methylated a-SiO$_2$ (SiOCH model) with 2.8 Si-CH$_3$ and 1.4 OH per nm², trihydrido(trimethylamine)aluminium adsorbed on a full inhibitor layer of (dimethylamino)trimethylsilane (bound by SiMe3(NMe2) + H* → SiC3H9* + C2H7N; 0.7 per nm²), 1.45 nm² supercell
functional: transition-state theory on optB88-vdW//r2SCAN+rVV10
remark: not checked against measurements; one patch of a glass that a learned potential made; the slab may have a lower form; with estimated vibrations
Arrhenius parameter E$_a$ of molecular desorption at 250 °C: 0.59 eV
log10[k$_{des}$,mol (s⁻¹)] at 150 °C: 9.4
log10[k$_{des}$,mol (s⁻¹)] at 250 °C: 10.7
log10[k$_{des}$,mol (s⁻¹)] at 350 °C: 11.6

Mo(110) surface covered by half a monolayer of oxygen on triply coordinated sites in a (2×1) pattern, reaction Ru(tmm)(CO)3 → Ru(CO)3* + tmm* (Ru(tmm)(CO)3 = tricarbonyl(trimethylenemethane)ruthenium), 1.12 nm² supercell
functional: optB88-vdW//r2SCAN+rVV10
remark: r2SCAN+rVV10 missed its lab check on barriers; crowded by its periodic images
transition-state energy relative to the separated reactants: -0.25 eV
highest barrier measured from an on-path minimum: 0.81 eV

clean (110) surface of tungsten, reaction Ru(EtCp)2 → C14H17Ru* + H* (by C-H scission; Ru(EtCp)2 = bis(ethylcyclopentadienyl)ruthenium) at a full inhibitor layer of aniline (bound by aniline → C6H6N* + ½ H2; 2.7 per nm²), less one molecule per cell,, in-plane cell area 1.48 nm², pressure of the gas 10 Pa
functional: transition-state theory on optB88-vdW//r2SCAN+rVV10
remark: not checked against measurements; a higher saddle may lie on the way; a spectator ligand has slipped on or left its metal; an unconfirmed saddle; with estimated vibrations
Arrhenius activation energy for reaction from the adsorbed state (250 °C): 0.58 eV
log10 k$_{fwd}$ (k$_{fwd}$ in s⁻¹, adsorbed reactant) at 250 °C: 7.0
base-10 logarithm of the reverse rate coefficient in s⁻¹ at 250 °C: 5.3
log10 of the reaction probability per surface collision at 250 °C: -1.0

bare TiN(100), reaction PC4H10O3* → C4H8 + PH2O3* at a full inhibitor layer of butylphosphonic acid (bound by BuPO3H2 → PC4H10O3* + ½ H2; 5.6 per nm²), 1.78 nm² cell
functional: r2SCAN+rVV10
remark: other bonds change too; the saddle may be that of another motion
P–C separation at the saddle point for the bond that breaks: 2.66 angstrom
lower bound on the saddle-point imaginary frequency: 1113 cm^-1

clean (0001) surface of ruthenium, reaction Ru(acac)3 → Ru(acac)2* + acac* (Ru(acac)3 = tris(acetylacetonato)ruthenium) at a full inhibitor layer of acetic acid (bound by AcOH → C2H3O2* + ½ H2; 7.6 per nm²), less one molecule per cell,, in-plane cell area 1.57 nm², pressure of the gas 10 Pa
functional: transition-state theory on r2SCAN+rVV10
remark: not checked against measurements; a surface atom is drawn up, over an unknown barrier; from a constrained structure, not a true saddle; with estimated vibrations
log₁₀ of the Arrhenius prefactor for the surface reaction starting from the adsorbed state, in s⁻¹, at 250 °C: 8.6
log10 k$_{fwd}$ (k$_{fwd}$ in s⁻¹, adsorbed reactant) at 250 °C: -51.4

amorphous Si$_3$N$_4$ with surface densities of 4.3 NH$_2$ and 4.3 NH per nm², reaction [C6H5O]* + HfCl4 → Cl* + [C6H5O]HfCl3 at a full inhibitor layer of phenol (bound by phenol → C6H5O* + H*; 1.7 per nm²), 1.16 nm² supercell
functional: r2SCAN+rVV10
remark: one patch of a glass that a learned potential made; the slab has a lower form
q$_{Bader}$ of the reacting Si atom at the transition state: 3.07 e
q$_{Bader}$ of the reacting O atom at the transition state: -1.30 e
q$_{Bader}$ of the reacting Hf atom at the transition state: 2.51 e
q$_{Bader}$ of the reacting Cl atom at the transition state: -0.71 e

clean (0001) surface of cobalt, reaction RuCp2 → C10H9Ru* + H* (by C-H scission; RuCp2 = bis(cyclopentadienyl)ruthenium), 0.84 nm² supercell
functional: rev-vdW-DF2//r2SCAN+rVV10
remark: not checked against measurements
ΔE$_{rxn}$ (separated reactants → adsorbed products, surface annealed): -1.24 eV

Si(100)-(2×1) with Cl-Si-Si-Cl surface dimers (one Cl per dimer atom), reaction Ru(PhEt)(Et-chd) → Ru(PhEt)* + Et-chd (Ru(PhEt)(Et-chd) = (1-ethyl-1,4-cyclohexadiene)(ethylbenzene)ruthenium), 1.18 nm² supercell
functional: HSE06-D3(BJ)//r2SCAN+rVV10
remark: r2SCAN+rVV10 missed its lab check on barriers; a lower path may exist; a spin crossing wasn't calculated; an electron probably moves on adsorption; crowded by its periodic images; its electronic state is in doubt
activation energy from the adsorbed state: 1.66 eV

amorphous TiO$_2$ with 4.1 OH/nm², reaction Ru(acac)2(CO)2 → Ru(acac)2(CO)* + CO (Ru(acac)2(CO)2 = bis(acetylacetonato)dicarbonylruthenium), in-plane cell area 1.46 nm², pressure of the gas 10 Pa
functional: transition-state theory on rev-vdW-DF2//r2SCAN+rVV10
remark: this method missed its lab check on sticking probabilities; a lower, reacted state exists; one patch of a glass that a learned potential made; with estimated vibrations
Arrhenius activation energy for reaction from the adsorbed state (250 °C): 1.69 eV
log10 k$_{fwd}$ (k$_{fwd}$ in s⁻¹, adsorbed reactant) at 250 °C: -3.0
base-10 logarithm of the reverse rate coefficient in s⁻¹ at 250 °C: 5.5
log10 of the reaction probability per surface collision at 250 °C: -14.3

amorphous InGaZnO$_4$ with 6.9 OH/nm², MoF6 adsorbed, 1.16 nm² supercell
functional: transition-state theory on ωB97M-V//r2SCAN+rVV10
remark: not checked against measurements; a lower, reacted state exists; includes a rearrangement of the surface; one patch of a glass that a learned potential made; the slab has a lower form
Arrhenius parameter E$_a$ of molecular desorption at 250 °C: 2.20 eV
log10[k$_{des}$,mol (s⁻¹)] at 150 °C: -8.3
log10[k$_{des}$,mol (s⁻¹)] at 250 °C: -3.3
log10[k$_{des}$,mol (s⁻¹)] at 350 °C: 0.1
log10[k$_{des}$,mol (s⁻¹)] at 450 °C: 2.5

bare CoSi2(111), ending in a Si-Co-Si trilayer, MoCl5 adsorbed on a full inhibitor layer of butanethiol (bound by BuSH → C4H9S* + H*; 3.6 per nm²), less one molecule per cell,, 1.10 nm² cell, gas at 10 Pa
functional: transition-state theory on rev-vdW-DF2//r2SCAN+rVV10
remark: not checked against measurements; with estimated vibrations
base-10 logarithm of the equilibrium fractional coverage of the intact adsorbate at 400 °C, without reactions: -0.7

bare C54-TiSi$_2$(001) slab, H2O adsorbed on a full inhibitor layer of ethanol (bound by EtOH → C2H5O* + H*; 5.1 per nm²), 1.57 nm² supercell
functional: transition-state theory on optB88-vdW//r2SCAN+rVV10
remark: r2SCAN+rVV10 missed its lab check on layers' densities and losses; the reference surface relaxed to a lower form; the slab has a lower form
Arrhenius parameter E$_a$ of molecular desorption at 250 °C: 0.33 eV
log10[k$_{des}$,mol (s⁻¹)] at 150 °C: 11.7
log10[k$_{des}$,mol (s⁻¹)] at 250 °C: 12.5
log10[k$_{des}$,mol (s⁻¹)] at 350 °C: 13.0